Simulation summary

| compound | space group | system | method | remark | result | expt. |
|---|---|---|---|---|---|---|
| Zn/Mo co-doped tetragonal ZrO2 (P42/nmc) with 3.12% Zn and 3.12% Mo on the cation sites | - | relaxed lattice parameters and positions (zero stress), one Zr30ZnMoO64 SQS, no configurational averaging | r²SCAN+rVV10 | not checked against measurements | mean optical permittivity 5.14 | - |
| the gas-phase reaction Al(CH3CH(CH2)CH3)2(hfac) → Al(CF2C(O)CHC(CF3)O)(CH3CH(CH2)CH3) + CH3CH(CH2F)CH3 | - | hfac: hexafluoroacetylacetonate | rev-vdW-DF2//PBE0-D3(BJ) | not checked against measurements | reaction enthalpy at 298 K 95.2 kJ/mol | - |
| Ge-terminated Si(001)-(2×1), clean apart from the reaction site, with Ge as the top atomic layer | - | reaction SiCl2* → SiCl* + Cl* (decomposition of an adsorbed fragment; the group's Cl moves to a surface Ge atom that is bonded to its site) bridging neighbouring atoms of two dimers in one row (Ge and Ge), 2.36 nm² surface cell | rev-vdW-DF2//r²SCAN+rVV10 | r2SCAN+rVV10 missed its lab check on barriers; the reference surface relaxed to a lower form | activation barrier 0.63 eV; reverse barrier 0.58 eV | - |
| gas-phase reaction MoOF4 + Si(OH)(OSiH3)3 → MoO(OSi(OSiH3)3)F3 + HF | - | second reactant: a molecular model of a lone silanol; surface modeled: silica | ωB97X-D3(BJ) | - | activation entropy at 298 K and 1 bar (from separated reactants, singlet path) -204.7 J/(mol K); zero-point contribution to the activation enthalpy (from separated reactants, singlet path) -3.3 kJ/mol | - |
| wurtzite ZnO with 16.7% Be on the cation sublattice | - | relaxed lattice parameters and positions (zero stress), one Zn40Be8O48 SQS, no configurational averaging | DFT (LDA) | not checked against measurements | static permittivity perpendicular to c (at fixed strain) 8.84; static permittivity along c (at fixed strain) 9.64 | - |
| α-Al2O3 | R-3c | Ca on Al's site, in its lowest form at each charge | DD-r²SCAN | not checked against measurements | lowest principal value of the elastic dipole (positive if it expands the crystal) (charge -1, Fermi level at the valence band top) 10.6 eV; middle principal value of the elastic dipole (positive if it expands the crystal) (charge -1, Fermi level at the valence band top) 27.8 eV; highest principal value of the elastic dipole (positive if it expands the crystal) (charge -1, Fermi level at the valence band top) 27.8 eV | - |
| breakdown of SiF3CH3 already adsorbed on molybdenum (110) into CH3* and SiF3* | - | - | r²SCAN+rVV10//rev-vdW-DF2 | the same calculation in rev-vdW-DF2 missed its lab check; the saddle is mainly another motion than the bond's breaking | activation barrier from the adsorbed reactant 0.33 eV; energy of the transition state relative to the gas-phase reactant -0.12 eV | - |
| an isolated pair of neutral Al atoms | - | lowest electronic state found, classical scattering by the repulsive part of the potential, by centre-of-mass energy | scalar-relativistic r²SCAN | not checked against measurements | momentum-transfer cross section (at 100 eV) 2.58 Å²; momentum-transfer cross section (at 300 eV) 1.39 Å²; momentum-transfer cross section (at 1000 eV) 0.608 Å²; momentum-transfer cross section (at 3000 eV) 0.239 Å² | - |
| the gas-phase dissociative electron attachment e⁻ + GeMe3(CH2tBu) → GeMe2(CH2tBu)⁻ + CH3 | - | - | B2GP-PLYP-D3(BJ)//ωB97X-D3(BJ) | not checked against measurements | thermochemical threshold energy at 0 K 2.07 eV | - |
| second transition state in the aqueous oxidation of the Ge-Si bond of Ge(SiH3)(OH)2-SiH3 (a cluster model of SiGe) by HOCl | - | 3 further explicit waters, etchant at 1 mol/L, multistep oxidation; at this point: H transfer | B3LYP-D4/C-PCM | - | Ge-Si distance (bond to the leaving group) 2.715 Å; magnitude of the imaginary frequency 446 cm-1 | - |
| bare Mo(110) as against amorphous SiO2 with 4.1 × 10¹⁴ OH/cm² | - | initial uptake of MoO2Cl2 after the inhibitor benzotriazole (100 Pa; a full layer wherever it stays), P_prec = 10 Pa | transition-state theory on rev-vdW-DF2//r²SCAN+rVV10 (no better than guessing on published processes) | this method missed its lab check on sticking probabilities; first steps on ideal surfaces, not a film's selectivity; one patch of a glass that a learned potential made; the slab has a lower form; this approach missed its lab check on selectivity; uptake on Mo(110) may be too high; uptake on SiO2 may be too low | log10 of the uptake rate on Mo(110) over that on SiO2 (250 °C) 7.8; log10 of the uptake rate on Mo(110) over that on SiO2 (400 °C) 7.0 | - |
| the reaction Mo(C6H6)* → Mo(cyclo[CCHCHCHCHCH])* + H* on Si-terminated Mo3Si(110) | - | - | RPBE//rev-vdW-DF2 | - | activation barrier from the adsorbed reactant 1.85 eV | - |
| SnF4(001) | - | reaction Sn(CH3)* + F* + CH4(g) → Sn(CH3)2* + HF(g) at a top Sn atom (originally bonded to 6 F), 1.65 nm² cell | HSE06-D3(BJ)//r²SCAN+rVV10 | not checked against measurements; a state may be metastable | reaction energy of the ligand's uptake 1.79 eV | - |
| gaseous BiI | - | name: bismuth monoiodide | CCSD(T)//ωB97X-D3(BJ) | not checked against measurements; a ground state's spin is unsure | adiabatic electron affinity 1.76 eV | - |
| Ru(0001) with a quarter monolayer of atomic oxygen adsorbed at hcp hollows in a (2×2) arrangement | - | C atom (bonded to 3 H and C; 5.5 Å above the adsorbate-free surface's top heavy atom; one of 3 alike) of intact adsorbed Si(OEt)4, surface coverage 0.99 nm⁻² | r²SCAN ΔSCF on r²SCAN+rVV10 geometries | its lab check passed, but had no case like this; the hole is probably overscreened in this small cell; a charge-transfer final state, so the main line may lie higher | core-level C 1s binding energy (from the Fermi level, calibrated to one measured line) 286.38 eV | - |
| amorphous In-Ga-Zn oxide (In:Ga:Zn = 5:1:6) | - | In atom (bonded to 5 O; 3.72 Å from the defect) at an O vacancy holding one H (charge +1; as H on metal; the missing O was bonded to 1 In, 1 Ga and 1 Zn; nearest metals Zn at 1.8 Å, Ga at 2.0 Å, In at 2.7 Å, Zn at 3.3 Å and Zn at 3.4 Å) | DFT-r2SCAN | not checked against measurements; a learned potential made the glass; without the cell's charged background, about 0.2 eV higher per unit of positive charge; with the core hole its sign may differ | initial-state In 1s binding-energy shift (relative to its element's mean in the defect-free film) -0.14 eV; initial-state In 1s binding-energy shift (relative to the same atom without the defect) -0.18 eV | - |
| amorphous CaMgSi2O6 | - | reaction Mg-O + H2O → Mg-OH + H-O of one molecule with one Mg-O bond, mean over 3 typical bonds | rev-vdW-DF2 on r²SCAN+rVV10 geometries | the same calculation in r2SCAN+rVV10 missed its lab check on reaction energies; a learned potential made the glass; the search is unsure in glasses with a metal; at some sites the attacked bond doesn't fully break | reaction energy (from the free gas and the empty glass, negative if favourable) 0.73 eV | - |
| amorphous In-Ga mixed oxide with a molar In-to-Ga ratio of 3:1 | - | O atom (bonded to 1 In and 2 Ga at 1.82 to 2.15 Å) (the higher in coupling of 2 such), sample 4, generated by quenching, no defect introduced | r²SCAN with semicore states | such values missed their lab check; a learned potential made the glass | quadrupole coupling C_Q of ¹⁷O 5.83 MHz | - |
| TaSi2 (tantalum disilicide) | P6_422 | (10-11) face, outer planes as cut: Si/Si/Si/Si at depths of 0.0/0.6/0.7/1.3 Å | rev-vdW-DF2 | not checked against measurements | work function 5.15 eV | TaSi2 (P6222): work function 4.71 eV (298 K) |
| methylated amorphous SiO2 (a model of SiOCH), with 2.8 Si-CH3 and 1.4 OH per nm² | - | reaction MoOF4 → MoOF3* + F* (opening one of the surface's Si-O bonds), 1.45 nm² cell, gas at 10 Pa | transition-state theory on rev-vdW-DF2//r²SCAN+rVV10 | this method missed its lab check on sticking probabilities; a higher saddle may lie on the way; one patch of a glass that a learned potential made; the slab may have a lower form; with estimated vibrations | log10 of the rate constant of the reaction from the adsorbed state in s⁻¹ (250 °C) 2.6 | - |
| wurtzite GaN with 16.7% B on the cation sublattice | - | (0001) monodomain film, in-plane biaxial strain +3%, a single quasi-random Ga40B8N48 configuration | r²SCAN+rVV10 | not checked against measurements | elastic constant C11 329 GPa; elastic constant C12 96 GPa; elastic constant C13 94 GPa; elastic constant C33 389 GPa; elastic constant C44 111 GPa | - |
| amorphous InGaZnO4 (quenching rate = 270 K/ps) with one O atom replaced by N | - | O site whose first shell was Zn (1.89, 1.95, 2.10 Å) and In (2.17 Å), electron chemical potential at the CBM, atomic chemical potentials set by ½N2 and ½O2 | DFT-HSE06 | a learned potential made the glass; not checked against measurements, and a related check on crystals missed; a single hole may be bound too weakly; one site in one model | formation energy (charge 0) 4.57 eV | - |
| 3C-SiC | F-43m | Ta on C's site | DFT-HSE06 | spin-orbit coupling matters here, and is left out; less sure for a partly filled d or f shell | transition level above valence band (+3/+1) 0.81 eV; transition level below conduction band (+3/+1) 1.42 eV | - |
| amorphous MoO3 with 4.1 OH per nm² (a model of molybdenum's native oxide) | - | reaction EtOH → OEt* + H* (by O-H scission; EtOH = ethanol), 1.46 nm² cell | rev-vdW-DF2//r²SCAN+rVV10 | not checked against measurements; one patch of a glass that a learned potential made | reaction energy (from the separated reactants to the adsorbed products) -0.76 eV | - |
| IrTe2 (iridium ditelluride) | P-3m1 | relaxed using the r2SCAN functional | LAK | without dispersion, so weakly bound layers or chains may lie too far apart | mean Fermi velocity 6.55 ×10⁵ m/s | - |
| CH3CH(CH3)NH2 surface species on a CoSi2(111) slab with silicon termination | - | - | optB88-vdW//rev-vdW-DF2 | the same calculation in rev-vdW-DF2 missed its lab check on binding energies | harmonic free energy of adsorption at 10 Pa (200 °C) 0.04 eV; harmonic free energy of adsorption at 10 Pa (300 °C) 0.29 eV; harmonic free energy of adsorption at 10 Pa (400 °C) 0.54 eV | - |
| amorphous In-Ga-Zn oxide (In:Ga:Zn = 4:2:3) | - | O atom (bonded to 1 In, 1 Ga and 1 Zn at 1.82 to 2.23 Å), defect-free, quenched sample 2 | r²SCAN with semicore states | such values missed their lab check; a learned potential made the glass; the sign means little, as η is near 1 | quadrupole coupling C_Q of ¹⁷O -4.77 MHz | - |
| AlClI(ads) → AlCl(ads) + I(ads) on Al-terminated θ-phase CuAl2(001) | - | - | harmonic transition-state theory on rev-vdW-DF2 | this method missed its lab check on barriers; the saddle has no imaginary mode on a rigid slab | log10 of the forward rate constant in s⁻¹ (200 °C) 9.0; log10 of the forward rate constant in s⁻¹ (300 °C) 9.6; log10 of the forward rate constant in s⁻¹ (400 °C) 10.0; log10 of the backward rate constant in s⁻¹ (300 °C, per site at unit coverages) 10.9 | - |
| substitutional O at a top-layer Al site of the Al/Co-terminated CoAl(110) surface | - | oxygen relaxes away from the ideal site | r²SCAN+rVV10 on rescaled rev-vdW-DF2 geometries | the same calculation in rev-vdW-DF2 missed its lab check on pure metals; the slab may have a lower magnetic state; metastable, as the impurity lies lower away from the site | substitution energy (O taken from gaseous H2O minus H2, Al returned to solid Al) 2.57 eV; segregation energy (from the like site 4.1 Å deep, negative if this site is favored) -2.17 eV | - |
| the aqueous cleavage of the Si-H bond of Si(GeH3)2(SiH3)-H (a cluster model of SiGe) by F⁻ | - | 3 further explicit waters, etchant at 1 mol/L, associative path | ωB97M-V/C-PCM//B3LYP-D4 | this method missed its lab check; the change with temperature is unreliable | log10 of the Eyring rate per bond in s⁻¹ (80 °C, 1 mol/L of etchant) -7.7 | - |
| gas-phase dissociative electron attachment e⁻ + Mo(NtBu)2H → Mo(NtBu)2⁻ + H | - | - | B2GP-PLYP-D3(BJ)//ωB97X-D3(BJ) | not checked against measurements | thermochemical threshold energy at 0 K 2.09 eV | - |
| LuAu4 | I4/m | r2SCAN structure | r²SCAN + spin-orbit coupling + Boltzmann transport with a constant mean free path | the same calculation in r2SCAN missed its lab check | ordinary weak-field Hall coefficient at 295 K (negative if electron-like) (field along a) 3.80 ×10⁻¹⁰ m³/C; ordinary weak-field Hall coefficient at 295 K (negative if electron-like) (field along c) -0.272 ×10⁻¹⁰ m³/C; ordinary weak-field Hall coefficient at 295 K (negative if electron-like) (averaged over directions) 2.44 ×10⁻¹⁰ m³/C | - |